Computed values

crystal  symmetry  case  method  remark  result
CdHg₄SeTe₄  P1  -  r2SCAN  -  average bond length from Hg to its 4 closest atoms 2.817 Å
ZrIr₇  Fm-3m  Hᵢ⁰, 32 atoms per supercell  PBEsol  -  DOS near EF (about ±0.4 eV) 0.705 states/eV per atom
Ca3LaPd4  P4/mmm  Mg substituting for Ca (next to 6 Ca and 8 Pd), 1 in 12  r2SCAN+SOC  doubtful: it includes the strain energy of another functional's geometry  substitution energy 0.34 eV
nickel aluminate spinel  -  As(Al), with 25% arsenic  AM05  -  DOS near EF (about ±0.4 eV) 0.526 states/eV per atom; degree of spin polarisation around EF -77.69 %; M_tot per cell 3.709 μ_B; maximum local spin moment 1.360 μ_B
Sc₂SbSe  Pnma  -  SevenNet-0 (machine-learned potential)  -  heat of formation -1.38 eV/atom
TlInF₃  I4/mmm  -  SevenNet-l3i5 (machine-learned potential)  -  atomic volume 19.5 Å^3/atom
Y₂ScAlO₆  R-3  -  revM11  -  calculated largest eigenvalue gap in the neighborhood of the Fermi level 11.92 eV; calculated energy gap between occupied and unoccupied states 11.92 eV
BaCa₂MgSi₂O₈  P-3  Sb(Si), on 1 of 6 sublattice sites  r2SCAN  -  M_tot per cell 1 μ_B; maximum local spin moment 0.253 μ_B
SrFeCr2O8  P-3m1  neutral Sr interstitial, 36-atom cell  PBEsol  -  DOS near EF (about ±0.4 eV) 0.299 states/eV per atom; degree of spin polarisation around EF -92.31 %; M_tot per cell 10 μ_B; maximum local spin moment 3.240 μ_B
(100) In₂SeS surface  Pmn2₁  10.1 Å thick layer  r2SCAN  -  valence band maximum below the vacuum level 5.75 eV
(100) Cs₂RuO₂Cl₄ surface  I4/mmm  7.2 Å thick layer  PBEsol  -  surface energy 0.08 J m⁻²
Ta4MoS3Se7  Cm  Sb substituting for S (site 1 of 3), 1 in 9  rVV10  -  DOS near EF (about ±0.4 eV) 0.580 states/eV per atom
VHf₃TaS₁₀  P3m1  Hfᵢ⁰, 45 atoms per supercell  r2SCAN+D3(BJ)  doubtful  M_tot per cell 3.405 μ_B
(10-10) Ti₅V₇ surface  P-3m1  12.9 Å thick layer  HSE12s  -  DOS near EF (about ±0.2 eV) 1.143 states/eV per atom
tetragonal yttrium dicarbide  -  -  LDA  -  DOS near EF (about ±0.4 eV) 0.263 states/eV per atom
(100) YPd₂Ge₂ surface  I4/mmm  4.2 Å thick layer  HSE06  doubtful: it includes the strain energy of another functional's geometry  surface energy 1.28 J m⁻²
Sc4FeAl3  P4/mmm  -  r2SCAN  -  atomic volume 18.2 Å^3/atom
BaMg₆Zn₄  P-6m2  Mgᵢ⁰, 33-atom simulation cell, with respect to the elemental phases  r2SCAN  -  formation energy 1.64 eV
CsNaPH  P3m1  Mg(Na), on 1 of 9 sublattice sites  r2SCAN  -  a-axis length 5.041 Å; unit-cell edge length c 5.000 Å; average nearest-neighbor distance at the 6-coordinate dopant site 2.996 Å; per-atom volume change ΔV/V0 -0.181 %
9R-barium metasilicate  -  Ni(Si) (site 1 of 2), with 16.7% nickel  HSE06  -  calculated largest eigenvalue gap in the neighborhood of the Fermi level 3.199 eV; calculated energy gap between occupied and unoccupied states 3.199 eV
PtPd₈Sn₂  Immm  -  r2SCAN+SOC  -  calculated band gap 0.00 eV
Cu₂SiTe₄  I-42m  -  PBEsol  -  heat of formation -0.01 eV/atom
Sr₃HfAl₂O₉  P-3m1  V(Sr)⁰ (site 2 of 2), 45-atom simulation cell, with respect to the elemental phases  PBEsol  -  formation energy 9.11 eV
Zr₂RhNi₆  C2/m  -  LDA  doubtful: it includes the strain energy of another functional's geometry  heat of formation -0.44 eV/atom
(111) Ni₈N surface  Fm-3m  8.2 Å thick layer  r2SCAN+rVV10  -  surface energy 2.42 J m⁻²
Nb₂WCrC₂  P4mm  Nb(W)⁰, 24 atoms per supercell  MS1  -  DOS near EF (about ±0.4 eV) 0.465 states/eV per atom
(010) gadolinium tantalate surface  P2/c  16.4 Å thick layer  HSE06  doubtful: the k-points may have missed a band edge, or a crossing of bands  calculated band gap 5.69 eV
(11-20) AuCuSnBi surface  P3m1  8.7 Å thick layer  LDA  -  DOS near EF (about ±0.2 eV) 0.453 states/eV per atom
Zr2TaFe  -  (110) film, about 9 Å thick  PBEsol  doubtful  net magnetization 0.00 μB/atom
akimotoite (MgSiO3)  R-3  Ir substituting for Mg, 1 in 14  BLYP  doubtful: it includes the strain energy of another functional's geometry  substitution energy 8.30 eV
(100) HfCo₂B₂ surface  I4/mmm  3.4 Å thick layer  mBEEF  doubtful: it includes the strain energy of another functional's geometry  surface energy 3.31 J m⁻²
RbK₂LaI₆  R3  V(I)⁰ (site 2 of 2), 30 atoms per supercell  PBEsol  -  calculated largest eigenvalue gap in the neighborhood of the Fermi level 3.081 eV; calculated energy gap between occupied and unoccupied states 0.000 eV